Relaxed structures from a DFT study of a C vacancy near the interface of Al2O3 on 4H-SiC(0001)

They can include metastable forms and reference structures, such as a clean host or a free molecule. Learned potentials proposed many of the starting structures, and made any amorphous part.

A periodic cell (Al50C74H4O81Si75, charge +3, net moment 1 μB), relaxed in r2SCAN:
284
Lattice="11.0974 0 0 -0.4268 11.0892 0 0.2194 0.2714 24.2736" pbc="T T T"
C 8.162 0.79 0.121
C 10.305 3.066 0.206
C 7.3 3.743 0.206
C 4.273 4.43 0.171
C 6.487 6.661 0.219
C 0.434 8.185 0.188
C 8.704 8.898 0.244
C 5.577 9.626 0.18
C 0.049 0.025 0.256
C 5.16 1.51 0.311
C 3.425 7.507 0.277
C 2.579 10.468 0.276
C 2.199 2.314 0.358
C 1.282 5.217 0.365
C 9.451 5.968 0.423
Si 6.463 0.262 0.804
Si 8.584 2.523 0.787
Si 5.596 3.264 0.834
Si 4.733 6.181 0.754
Si 1.7 6.995 0.845
Si 6.856 8.405 0.805
Si 0.436 1.846 0.861
Si 7.721 5.442 0.895
Si 3.912 9.198 0.895
Si 0.881 9.855 0.884
Si 8.951 10.709 0.887
Si 3.479 1.061 0.977
Si 2.629 4.042 0.986
Si 10.696 4.728 1.04
Si 9.93 7.676 0.99
C 6.456 0.291 2.726
C 8.586 2.514 2.723
C 5.591 3.261 2.747
C 4.728 6.218 2.705
C 6.898 8.433 2.717
C 3.461 1.05 2.823
C 0.474 1.779 2.756
C 2.606 4.012 2.841
C 7.722 5.463 2.786
C 1.742 6.955 2.77
C 9.876 7.693 2.846
C 3.882 9.198 2.777
C 0.903 9.91 2.776
C 9.007 10.656 2.759
C 10.707 4.727 2.879
Si 1.748 0.547 3.407
Si 9.852 1.301 3.393
Si 6.878 2.023 3.364
Si 3.906 2.779 3.428
Si 0.9 3.495 3.444
Si 8.982 4.226 3.427
Si 6.009 4.984 3.381
Si 3.04 5.745 3.388
Si 0.053 6.462 3.442
Si 8.149 7.191 3.402
Si 5.175 7.938 3.353
Si 2.182 8.68 3.388
Si 10.289 9.429 3.413
Si 7.293 10.157 3.384
Si 4.333 10.906 3.409
C 1.75 0.546 5.3
C 9.86 1.294 5.293
C 6.872 2.025 5.276
C 3.892 2.772 5.315
C 0.902 3.495 5.326
C 8.997 4.239 5.318
C 6.01 4.989 5.286
C 3.037 5.73 5.319
C 8.15 7.201 5.297
C 5.17 7.941 5.268
C 2.183 8.686 5.312
C 10.288 9.431 5.302
C 7.3 10.156 5.282
C 4.317 10.901 5.3
C 0.047 6.46 5.351
Si 1.758 6.961 5.809
Si 6.451 0.302 5.916
Si 3.461 1.042 5.923
Si 0.468 1.77 5.933
Si 8.568 2.515 5.928
Si 5.604 3.263 5.921
Si 2.608 3.991 5.927
Si 10.707 4.718 5.934
Si 7.718 5.478 5.923
Si 4.755 6.226 5.913
Si 9.848 7.711 5.917
Si 6.874 8.436 5.915
Si 3.905 9.177 5.91
Si 0.892 9.919 5.919
Si 9 10.66 5.918
C 6.438 0.294 7.8
C 3.46 1.046 7.806
C 0.478 1.77 7.818
C 8.566 2.519 7.818
C 5.604 3.269 7.809
C 2.615 4.014 7.815
C 10.712 4.742 7.819
C 7.724 5.482 7.806
C 4.729 6.215 7.805
C 9.865 7.691 7.794
C 6.868 8.431 7.806
C 3.874 9.173 7.805
C 0.917 9.892 7.805
C 9.002 10.657 7.803
Si 5.174 1.54 8.437
Si 8.133 0.789 8.452
Si 2.183 2.26 8.464
Si 10.271 2.981 8.454
Si 7.303 3.772 8.471
Si 4.33 4.485 8.46
Si 1.293 5.103 8.511
Si 9.421 5.981 8.458
Si 6.466 6.712 8.472
Si 3.574 7.482 8.495
Si 0.389 8.247 8.485
Si 8.565 8.943 8.454
Si 5.608 9.668 8.471
Si 2.609 10.422 8.464
Si 10.706 11.135 8.45
C 8.115 0.78 10.34
C 5.172 1.55 10.302
C 10.265 2.984 10.325
C 4.323 4.486 10.345
C 9.444 5.999 10.317
C 6.455 6.704 10.346
C 3.444 7.443 10.339
C 0.48 8.156 10.328
C 8.568 8.938 10.321
C 10.725 11.115 10.323
C 2.194 2.28 10.361
C 7.312 3.796 10.381
C 1.322 5.205 10.36
C 5.58 9.652 10.362
C 2.606 10.425 10.354
Si 0.472 1.762 10.923
Si 8.543 2.501 10.919
Si 8.99 10.658 10.931
Si 6.401 0.294 10.992
Si 3.49 1.066 10.973
Si 5.616 3.259 10.953
Si 2.632 3.994 10.973
Si 10.662 4.725 10.957
Si 4.763 6.208 10.962
Si 1.744 6.92 10.977
Si 9.836 7.714 10.976
Si 6.866 8.424 11.012
Si 3.874 9.182 10.972
Si 0.911 9.892 10.96
Si 7.772 5.537 11.052
H 0.508 1.716 12.393
H 4.703 6.224 12.447
O 10.581 4.683 12.534
O 6.174 0.329 12.612
O 3.622 1.14 12.639
O 8.428 2.45 12.569
O 5.586 3.188 12.614
O 2.756 4.018 12.639
O 1.827 6.878 12.619
O 9.752 7.898 12.615
O 6.905 8.293 12.604
O 3.757 9.247 12.611
O 0.887 9.655 12.583
O 9.074 10.742 12.556
O 7.994 5.718 12.67
Al 4.256 10.822 13.499
Al 3.966 2.871 13.61
Al 8.108 7.441 13.577
Al 9.363 4.121 13.688
Al 1.996 8.486 13.7
Al 10.183 9.441 13.713
Al 9.577 1.055 13.773
Al 6.901 2.379 13.777
Al 2.556 5.422 13.963
O 10.338 2.635 14.132
O 10.53 11.142 14.386
O 7.967 1.037 14.607
O 5.14 1.932 14.643
O 7.741 3.784 14.595
O 8.7 8.925 14.614
O 2.713 10.163 14.593
O 3.929 4.391 14.738
O 2.871 7.092 14.726
O 2.084 1.76 14.836
O 0.464 8.735 14.775
Al 1.135 11.131 14.887
O 1.257 4.583 14.964
Al 0.715 2.839 15.059
O 9.76 5.256 15.056
O 5.164 10.448 15.134
O 7.614 6.836 15.242
Al 7.926 5.151 15.74
Al 6.692 11.18 15.775
Al 0.13 5.52 15.992
Al 3.834 9.624 16.074
Al 8.148 8.395 16.222
Al 4.757 1.395 16.268
Al 4.452 4.415 16.424
Al 2.848 7.176 16.492
O 10.978 2.398 16.627
Al 0.386 8.625 16.601
O 0.612 10.729 16.611
O 0.988 6.9 16.652
O 6.247 4.4 16.751
O 4.534 8.014 16.821
O 2.314 8.902 16.841
O 6.417 1.386 16.899
O 7.374 10.021 16.899
O 3.479 11.137 17.024
O 4.069 2.795 17.142
O 9.713 8.478 17.135
O 8.883 5.062 17.322
O 3.263 5.548 17.266
Al 0.249 0.972 17.59
O 0.345 4.713 17.64
Al 6.87 2.96 17.682
Al 10.045 3.574 17.746
O 7.301 7.453 17.716
Al 1.929 10.463 17.857
O 8.545 2.618 18.085
Al 5.635 7.784 18.195
O 1.859 1.122 18.413
Al 1.881 5.184 18.404
Al 8.644 6.476 18.359
Al 3.298 2.14 18.585
O 0.582 9.09 18.613
O 9.685 11.212 18.567
Al 7.112 10.325 18.672
Al 9.895 9.081 18.937
O 5.545 9.485 18.894
O 10.655 2.595 19.219
O 2.393 3.576 19.214
O 6.18 3.462 19.348
O 2.702 10.002 19.348
Al 9.16 1.46 19.395
O 9.822 7.254 19.413
O 4.608 1.195 19.484
O 5.364 6.461 19.503
O 7.374 0.818 19.567
O 8.19 9.317 19.594
O 1.698 6.451 19.674
Al 4.311 10.477 19.67
O 8.137 5.52 19.776
Al 1.788 8.425 19.813
Al 6.477 5.117 19.931
Al 1.028 2.831 20.105
Al 5.953 2.042 20.431
O 3.38 8.134 20.613
Al 9.439 6.296 20.91
Al 4.432 6.891 21.032
O 10.194 9.667 21
O 1.508 1.364 21.093
O 9.633 1.156 21.204
O 0.68 4.179 21.176
Al 11.164 0.243 21.448
Al 1.515 5.812 21.407
Al 8.487 9.188 21.366
O 4.502 10.348 21.447
O 1.369 9.117 21.502
O 4.448 2.568 21.602
O 3.426 5.48 21.601
O 11.03 6.843 21.73
O 8.299 7.413 21.725
O 7.218 2.342 21.794
O 6.441 5.152 21.78
O 5.729 7.885 21.848
O 9.248 4.704 22.02
Al 3.025 9.335 22.024
O 7.267 10.36 21.974
Al 3.035 1.448 22.102
Al 8.263 0.944 22.363
Al 7.658 3.964 22.505
Al -0.003 8.528 22.48
Al 5.744 9.6 22.477
Al 3.957 4.075 22.597
Al 6.886 6.79 22.553
Al 10.841 4.209 22.709
O 2.72 10.969 23.042
O 3.525 8.067 23.134
O 2.619 2.811 23.172
O 1.226 5.248 23.215
O 9.323 9.132 23.162
O -0.164 11.266 23.156
H 5.36 1.773 23.49
H 9.725 6.294 23.609

A periodic cell (Al50C74H4O81Si75, charge +4), relaxed in r2SCAN:
284
Lattice="11.0974 0 0 -0.4268 11.0892 0 0.2194 0.2714 24.2736" pbc="T T T"
C 8.177 0.787 0.112
C 0.048 0.095 0.238
C 10.314 3.066 0.211
C 7.303 3.738 0.199
C 4.269 4.444 0.169
C 6.467 6.651 0.214
C 0.408 8.191 0.197
C 5.567 9.63 0.173
C 2.546 10.502 0.244
C 5.171 1.519 0.303
C 2.207 2.344 0.345
C 1.263 5.218 0.342
C 3.396 7.536 0.263
C 8.66 8.899 0.251
C 9.443 5.962 0.42
Si 6.486 0.255 0.802
Si 8.598 2.505 0.785
Si 5.612 3.264 0.841
Si 4.742 6.177 0.771
Si 6.876 8.381 0.793
Si 0.461 1.839 0.88
Si 7.717 5.43 0.897
Si 1.688 6.998 0.866
Si 3.929 9.204 0.919
Si 0.868 9.849 0.885
Si 8.982 10.651 0.859
Si 3.498 1.073 0.982
Si 2.651 4.048 1.001
Si 10.684 4.713 1.049
Si 9.896 7.67 0.986
C 6.46 0.294 2.72
C 8.589 2.517 2.719
C 5.59 3.267 2.746
C 4.72 6.226 2.708
C 6.893 8.434 2.711
C 9.018 10.663 2.748
C 3.463 1.056 2.82
C 0.483 1.797 2.77
C 2.604 4.023 2.845
C 7.717 5.465 2.784
C 1.736 6.959 2.773
C 9.868 7.696 2.842
C 3.876 9.203 2.781
C 0.9 9.919 2.765
C 10.705 4.734 2.883
Si 1.748 0.555 3.414
Si 9.858 1.299 3.391
Si 6.885 2.024 3.367
Si 3.909 2.784 3.436
Si 8.98 4.226 3.432
Si 6.011 4.987 3.39
Si 3.038 5.753 3.411
Si 8.145 7.193 3.408
Si 5.183 7.942 3.365
Si 2.177 8.685 3.399
Si 10.283 9.43 3.417
Si 7.306 10.156 3.377
Si 4.341 10.912 3.417
Si 0.898 3.502 3.459
Si 0.044 6.466 3.451
C 1.751 0.55 5.301
C 9.86 1.298 5.29
C 6.872 2.029 5.274
C 3.891 2.777 5.316
C 0.902 3.503 5.334
C 8.996 4.243 5.318
C 6.008 4.994 5.287
C 3.034 5.738 5.328
C 8.148 7.205 5.298
C 5.169 7.946 5.271
C 2.181 8.689 5.313
C 10.289 9.434 5.301
C 7.302 10.159 5.274
C 4.318 10.906 5.298
C 0.046 6.466 5.353
Si 1.753 6.968 5.849
Si 6.454 0.305 5.918
Si 3.46 1.046 5.929
Si 0.467 1.775 5.937
Si 8.569 2.518 5.932
Si 5.604 3.267 5.927
Si 2.606 3.997 5.936
Si 10.705 4.724 5.941
Si 7.718 5.482 5.929
Si 4.753 6.23 5.921
Si 9.846 7.715 5.922
Si 6.874 8.442 5.92
Si 3.903 9.182 5.915
Si 0.89 9.924 5.925
Si 9 10.666 5.92
C 6.439 0.298 7.798
C 3.46 1.048 7.807
C 0.478 1.774 7.819
C 8.565 2.523 7.817
C 5.603 3.273 7.809
C 2.615 4.016 7.819
C 10.709 4.746 7.821
C 7.724 5.486 7.807
C 4.73 6.219 7.807
C 9.862 7.696 7.795
C 6.867 8.435 7.805
C 3.874 9.178 7.805
C 0.915 9.898 7.805
C 9.002 10.661 7.802
Si 5.174 1.544 8.44
Si 8.134 0.793 8.455
Si 2.183 2.262 8.469
Si 10.269 2.983 8.459
Si 7.303 3.776 8.476
Si 4.33 4.489 8.467
Si 1.288 5.093 8.517
Si 9.419 5.985 8.464
Si 6.467 6.716 8.476
Si 3.583 7.489 8.499
Si 0.382 8.258 8.488
Si 8.563 8.949 8.457
Si 5.608 9.673 8.474
Si 2.608 10.426 8.469
Si 10.705 11.14 8.454
C 8.115 0.783 10.34
C 5.172 1.553 10.302
C 10.265 2.987 10.326
C 4.323 4.489 10.348
C 9.442 6.003 10.319
C 6.454 6.708 10.347
C 3.443 7.446 10.338
C 0.479 8.159 10.326
C 8.567 8.941 10.321
C 10.724 11.118 10.325
C 2.194 2.282 10.362
C 7.311 3.8 10.382
C 1.321 5.207 10.361
C 5.58 9.656 10.361
C 2.606 10.427 10.354
Si 0.472 1.764 10.927
Si 8.543 2.504 10.923
Si 8.991 10.66 10.934
Si 6.403 0.297 10.994
Si 3.49 1.067 10.976
Si 5.617 3.261 10.958
Si 2.633 3.995 10.976
Si 10.659 4.727 10.961
Si 4.762 6.212 10.966
Si 1.743 6.923 10.977
Si 9.834 7.716 10.979
Si 6.866 8.428 11.015
Si 3.875 9.185 10.974
Si 0.911 9.894 10.964
Si 7.77 5.541 11.057
H 0.511 1.719 12.397
O 10.574 4.682 12.537
H 4.702 6.231 12.45
O 6.177 0.333 12.613
O 3.621 1.138 12.639
O 8.427 2.453 12.571
O 5.585 3.187 12.616
O 2.755 4.016 12.639
O 1.826 6.879 12.616
O 9.751 7.899 12.615
O 6.903 8.3 12.606
O 3.762 9.249 12.611
O 0.889 9.654 12.585
O 9.073 10.743 12.557
O 7.984 5.726 12.671
Al 4.26 10.822 13.503
Al 3.965 2.865 13.613
Al 8.102 7.442 13.58
Al 9.364 4.108 13.695
Al 1.995 8.478 13.703
Al 10.184 9.433 13.718
Al 9.58 1.046 13.781
Al 6.901 2.372 13.78
Al 2.559 5.415 13.966
O 10.343 2.627 14.133
O 10.534 11.133 14.389
O 7.969 1.032 14.61
O 5.139 1.92 14.64
O 7.741 3.779 14.597
O 8.699 8.924 14.617
O 2.716 10.156 14.596
O 3.93 4.384 14.736
O 2.872 7.086 14.723
O 2.088 1.754 14.839
O 0.464 8.718 14.773
Al 1.14 11.125 14.881
O 1.257 4.577 14.963
Al 0.719 2.834 15.063
O 9.757 5.251 15.056
O 5.166 10.444 15.136
O 7.612 6.835 15.245
Al 7.924 5.149 15.739
Al 6.697 11.172 15.779
Al 0.129 5.517 15.986
Al 3.837 9.617 16.073
Al 8.15 8.389 16.224
Al 4.758 1.383 16.266
Al 4.455 4.409 16.42
Al 2.855 7.17 16.488
O 10.976 2.389 16.629
Al 0.388 8.616 16.599
O 0.614 10.709 16.604
O 6.247 4.398 16.749
O 0.995 6.89 16.658
O 4.541 8.009 16.813
O 2.319 8.893 16.847
O 6.416 1.377 16.899
O 7.376 10.014 16.907
O 3.486 11.125 17.036
O 4.073 2.787 17.136
O 9.715 8.463 17.141
O 8.878 5.055 17.324
O 3.269 5.545 17.261
Al 0.248 0.952 17.569
O 0.338 4.705 17.631
Al 6.871 2.954 17.668
Al 10.039 3.568 17.741
O 7.309 7.45 17.721
Al 1.931 10.454 17.857
O 8.542 2.603 18.074
Al 5.642 7.782 18.181
O 1.856 1.117 18.394
Al 1.875 5.185 18.381
Al 8.657 6.474 18.356
Al 3.291 2.138 18.573
O 0.579 9.086 18.613
O 9.688 11.211 18.565
Al 7.116 10.315 18.681
Al 9.893 9.08 18.939
O 5.545 9.476 18.901
O 10.635 2.614 19.234
O 2.391 3.579 19.198
O 6.184 3.452 19.34
Al 9.163 1.46 19.39
O 9.826 7.252 19.425
O 2.696 9.994 19.359
O 4.601 1.195 19.486
O 5.37 6.45 19.488
O 7.371 0.813 19.577
O 8.195 9.316 19.611
O 1.688 6.444 19.664
Al 4.307 10.481 19.653
O 8.144 5.511 19.774
Al 1.776 8.415 19.806
Al 6.484 5.105 19.912
Al 1.029 2.834 20.083
Al 5.963 2.029 20.415
O 3.364 8.11 20.615
Al 9.429 6.287 20.91
O 1.531 1.364 21.044
Al 4.434 6.87 20.994
O 10.208 9.674 20.997
O 9.638 1.147 21.21
O 0.7 4.167 21.189
Al 11.178 0.25 21.449
Al 1.515 5.807 21.384
Al 8.501 9.181 21.388
O 4.487 10.338 21.441
O 1.363 9.099 21.516
O 4.445 2.564 21.61
O 3.423 5.479 21.599
O 11.028 6.822 21.747
O 8.282 7.396 21.724
O 7.212 2.332 21.795
O 6.429 5.137 21.773
O 5.697 7.869 21.858
O 9.247 4.686 22.02
Al 3.025 9.317 21.994
O 7.26 10.35 21.976
Al 3.018 1.456 22.082
Al 8.26 0.935 22.349
Al 7.654 3.953 22.49
Al 6.869 6.778 22.543
Al -0.033 8.524 22.472
Al 5.739 9.595 22.462
Al 3.97 4.076 22.58
Al 10.838 4.188 22.699
O 0.397 0.369 23.139
O 9.348 9.153 23.135
O 2.73 10.968 23.053
O 2.617 2.82 23.176
O 1.232 5.246 23.226
O 3.499 8.078 23.151
H 5.366 1.786 23.482
H 9.716 6.279 23.605

A periodic cell (Al50C74H4O81Si75, charge -3, net moment 1 μB), relaxed in r2SCAN:
284
Lattice="11.0974 0 0 -0.4268 11.0892 0 0.2194 0.2714 24.2736" pbc="T T T"
C 8.19 0.779 0.142
C 10.342 3.098 0.227
C 7.316 3.723 0.242
C 4.285 4.432 0.168
C 6.493 6.65 0.197
C 0.465 8.209 0.164
C 5.609 9.604 0.229
C 2.65 10.346 0.249
C 0.04 0.116 0.299
C 5.185 1.492 0.301
C 3.477 7.516 0.29
C 8.689 8.905 0.283
C 2.228 2.311 0.351
C 1.309 5.243 0.398
C 9.469 5.975 0.434
Si 6.499 0.247 0.804
Si 8.622 2.505 0.796
Si 5.6 3.243 0.838
Si 4.753 6.183 0.762
Si 6.905 8.392 0.807
Si 0.929 9.917 0.823
Si 3.483 0.961 0.876
Si 0.469 1.847 0.884
Si 7.735 5.439 0.892
Si 1.737 7.021 0.854
Si 9.012 10.675 0.894
Si 2.647 4.032 0.995
Si 9.938 7.699 0.975
Si 3.935 9.207 0.958
Si 10.718 4.74 1.065
C 6.475 0.292 2.736
C 8.609 2.513 2.738
C 4.744 6.217 2.714
C 6.918 8.421 2.734
C 0.899 9.928 2.747
C 3.472 1.044 2.779
C 0.496 1.806 2.788
C 5.598 3.258 2.753
C 2.618 4.023 2.849
C 7.734 5.463 2.788
C 1.764 6.979 2.767
C 9.9 7.698 2.839
C 3.925 9.19 2.821
C 9.017 10.654 2.789
C 10.725 4.74 2.896
Si 1.764 0.549 3.401
Si 9.875 1.293 3.404
Si 6.894 2.021 3.367
Si 3.903 2.77 3.421
Si 9.001 4.229 3.437
Si 6.017 4.986 3.39
Si 3.047 5.765 3.418
Si 8.175 7.193 3.411
Si 5.198 7.937 3.381
Si 2.198 8.712 3.389
Si 10.31 9.433 3.421
Si 7.314 10.151 3.393
Si 4.343 10.914 3.409
Si 0.913 3.506 3.471
Si 0.08 6.477 3.465
C 1.761 0.552 5.303
C 9.871 1.291 5.31
C 6.881 2.033 5.284
C 3.885 2.79 5.323
C 9.004 4.239 5.327
C 6.014 4.995 5.295
C 3.035 5.764 5.326
C 0.072 6.463 5.341
C 8.168 7.198 5.307
C 5.189 7.944 5.293
C 2.211 8.731 5.26
C 10.311 9.421 5.314
C 7.312 10.154 5.297
C 4.334 10.928 5.303
C 0.907 3.505 5.35
Si 6.465 0.306 5.921
Si 3.464 1.057 5.929
Si 0.485 1.77 5.946
Si 8.579 2.514 5.937
Si 5.6 3.271 5.925
Si 7.723 5.478 5.934
Si 4.742 6.234 5.94
Si 9.883 7.687 5.944
Si 6.891 8.43 5.933
Si 3.914 9.197 5.916
Si 0.927 9.906 5.94
Si 9.025 10.644 5.927
Si 2.6 4.042 5.961
Si 10.719 4.734 5.965
Si 1.78 7.054 5.982
C 6.463 0.302 7.81
C 3.457 1.068 7.816
C 0.486 1.731 7.834
C 8.557 2.491 7.83
C 5.586 3.278 7.82
C 10.655 4.661 7.843
C 7.707 5.472 7.82
C 4.719 6.241 7.828
C 9.912 7.643 7.809
C 6.902 8.425 7.825
C 3.947 9.228 7.814
C 0.961 9.801 7.813
C 9.03 10.627 7.814
C 2.56 4.089 7.852
Si 8.156 0.764 8.445
Si 5.175 1.54 8.429
Si 10.27 2.95 8.449
Si 3.417 7.526 8.429
Si 0.695 7.812 8.392
Si 8.637 8.888 8.445
Si 2.62 10.406 8.441
Si -0.331 11.043 8.437
Si 2.175 2.307 8.455
Si 7.296 3.762 8.467
Si 4.29 4.521 8.457
Si 9.423 5.95 8.451
Si 6.442 6.71 8.468
Si 5.63 9.668 8.466
Si 1.174 5.322 8.563
C 8.133 0.755 10.345
C 5.179 1.537 10.305
C 10.27 2.948 10.338
C 9.454 5.965 10.333
C 0.52 8.099 10.347
C 8.596 8.905 10.327
C 10.745 11.071 10.327
C 2.199 2.257 10.367
C 7.317 3.776 10.395
C 4.316 4.477 10.358
C 6.466 6.691 10.356
C 3.466 7.432 10.378
C 5.603 9.648 10.381
C 2.624 10.401 10.353
C 1.308 5.151 10.466
Si 0.48 1.72 10.907
Si 8.556 2.475 10.911
Si 5.61 3.253 10.941
Si 0.928 9.822 10.936
Si 9.014 10.621 10.917
Si 6.417 0.289 10.986
Si 3.488 1.038 10.954
Si 2.615 3.971 10.978
Si 10.674 4.686 10.987
Si 4.763 6.212 10.958
Si 1.764 6.881 11.002
Si 9.887 7.686 10.961
Si 6.889 8.409 11.008
Si 3.892 9.151 10.968
Si 7.781 5.528 11.054
H 0.507 1.675 12.385
H 4.735 6.169 12.454
O 6.205 0.394 12.629
O 3.625 1.127 12.632
O 8.432 2.402 12.576
O 5.589 3.165 12.617
O 10.515 4.628 12.566
O 9.753 7.869 12.627
O 6.92 8.293 12.61
O 3.784 9.266 12.623
O 0.911 9.639 12.594
O 9.075 10.704 12.556
O 2.779 3.983 12.66
O 7.965 5.707 12.688
O 1.866 6.835 12.674
Al 4.266 10.839 13.502
Al 3.983 2.87 13.583
Al 8.1 7.416 13.585
Al 6.886 2.284 13.73
Al 9.319 4.059 13.705
Al 2.029 8.478 13.688
Al 10.176 9.388 13.713
Al 9.567 1.009 13.768
Al 2.574 5.434 13.938
O 10.316 2.588 14.17
O 10.506 11.092 14.405
O 7.961 0.992 14.624
O 5.08 1.874 14.643
O 7.698 3.731 14.585
O 2.721 10.15 14.599
O 2.924 7.098 14.74
O 8.702 8.872 14.652
O 3.924 4.371 14.755
O 0.481 8.703 14.78
O 2.04 1.713 14.858
O 1.253 4.583 14.943
Al 1.124 11.076 14.861
Al 0.708 2.835 15.064
O 9.726 5.198 15.084
O 5.19 10.401 15.112
O 7.574 6.811 15.267
Al 7.845 5.112 15.737
Al 6.673 11.165 15.815
Al 0.121 5.528 15.954
Al 3.861 9.612 16.07
Al 4.691 1.403 16.292
Al 8.104 8.376 16.28
Al 4.419 4.402 16.446
Al 2.905 7.195 16.496
O 1.028 6.879 16.642
Al 0.406 8.613 16.617
O 0.62 10.669 16.592
O 11.013 2.443 16.656
O 6.205 4.349 16.718
O 4.569 8.043 16.818
O 6.352 1.363 16.884
O 2.335 8.893 16.852
O 7.392 10.033 16.937
O 3.478 11.106 17.01
O 9.716 8.45 17.141
O 4.026 2.792 17.192
O 8.751 5.066 17.324
O 3.261 5.564 17.255
Al 0.27 0.949 17.502
O 0.252 4.769 17.602
Al 6.843 2.915 17.656
Al 9.944 3.617 17.704
O 7.207 7.514 17.813
O 8.514 2.55 17.911
Al 1.949 10.463 17.866
O 1.862 1.112 18.331
Al 1.805 5.286 18.338
Al 8.499 6.439 18.407
Al 5.42 7.822 18.399
O 10.119 0.262 18.486
O 0.615 9.003 18.59
Al 3.218 2.18 18.659
Al 7.179 10.326 18.739
Al 9.961 8.915 18.956
O 5.59 9.592 18.991
O 2.272 3.667 19.115
O 10.409 2.887 19.295
O 6.199 3.38 19.326
Al 9.178 1.496 19.395
O 9.769 7.161 19.4
O 2.614 10.055 19.422
O 4.553 1.16 19.546
O 5.487 6.264 19.5
O 7.39 0.854 19.552
O 1.637 6.486 19.642
O 3.766 7.934 19.611
Al 1.984 8.356 19.722
O 8.362 9.402 19.661
O 8.167 5.391 19.804
Al 4.238 10.409 19.827
Al 0.821 3.186 20.049
Al 6.521 4.978 20.008
Al 5.965 1.99 20.435
Al 4.415 6.899 20.844
O 1.294 1.802 20.934
Al 9.383 6.233 20.942
O 9.658 1.017 21.13
O 10.464 9.628 21.105
O 0.617 4.468 21.168
Al 0.326 0.311 21.536
O 4.367 2.68 21.512
Al 1.468 6.093 21.457
Al 8.596 9.215 21.47
O 3.397 5.614 21.594
O 1.755 8.371 21.551
O 4.349 10.273 21.606
O 8.232 7.402 21.662
O 5.673 7.82 21.745
O 7.226 2.283 21.806
O 6.462 5.068 21.824
O 10.869 6.827 21.786
Al 2.818 1.609 21.861
O 7.22 10.291 21.989
O 1.799 11.031 21.961
O 9.221 4.665 22.069
Al 8.355 0.864 22.375
Al 6.84 6.765 22.52
Al 0.053 8.475 22.451
Al 5.647 9.49 22.547
Al 7.664 3.893 22.564
Al 3.904 4.149 22.583
Al 2.801 9.708 22.592
Al 10.864 4.301 22.745
O 2.595 2.839 23.149
O 11.045 0.568 23.193
O 1.256 5.339 23.237
O 3.712 8.236 23.171
O 9.366 9.103 23.152
H 5.395 1.756 23.478
H 9.735 6.303 23.621
